Simulation summary

When CdHg3Zn2S6 in P3m1, No. 156 is calculated with PET-MAD-S 1.6 (machine-learned potential), the second-order elastic constant C44 is 16.16 GPa, the Voigt-Reuss-Hill Poisson ratio ν_VRH is 0.365, the polycrystalline longitudinal elastic wave velocity v_l is 3.741 km s⁻¹, the transverse elastic wave velocity in the polycrystal is 1.723 km s⁻¹ and the θ_D from elastic constants is 201.2 K.